Calculated properties

1. orthorhombic Fe$_3$La$_2$MnSi$_4$ [C222]: DFT-r2SCAN density 5.83 g cm⁻³, formation energy with respect to competing phases 32 meV per atom, cohesion energy 4.88 eV atom⁻¹, density of states at the Fermi level 0.49 per eV per atom
2. Mn2Zn4As2Te3 [I-4m2]: DFT-r2SCAN density 5.53 g cm⁻³, formation energy with respect to competing phases 14 meV per atom, cohesion energy 2.72 eV atom⁻¹
3. B3 MgSe: DFT-r2SCAN density 3.26 g cm⁻³, formation energy with respect to competing phases 5 meV per atom, cohesion energy 3.59 eV atom⁻¹; vs experiment: MgSe (phase not stated): density = 4.21 g/cm³, cohesive energy = 3.43 eV per atom (heats of formation)
4. trigonal MnNi$_2$S$_2$ [P$\bar{3}$m1]: r2SCAN+rVV10 density 5.71 g cm⁻³, formation energy with respect to competing phases 159 meV per atom, cohesion energy 4.39 eV atom⁻¹, density of states at the Fermi level 0.54 per eV per atom
5. Na2LiAlH6 [Fm-3m]: DFT-r2SCAN density 1.47 g cm⁻³, formation energy with respect to competing phases -10 meV per atom, cohesion energy 2.44 eV atom⁻¹; vs experiment: density = 1.405 g/cm³
6. LaIrGe3 [I4mm]: DFT-r2SCAN density 9.12 g cm⁻³, formation energy with respect to competing phases -57 meV per atom, cohesion energy 5.31 eV atom⁻¹, density of states at the Fermi level 0.28 per eV per atom
7. trigonal Ge$_2$K$_2$O$_7$Pb$_2$ [P$\bar{3}$]: DFT-r2SCAN density 5.43 g cm⁻³, formation energy with respect to competing phases -49 meV per atom, cohesion energy 4.45 eV atom⁻¹
8. CuCr2O4 [I41/amd]: r2SCAN+U density 5.40 g cm⁻³, formation energy with respect to competing phases 15 meV per atom; vs experiment: density = 5.4 g/cm³ (tetragonal, 298 K)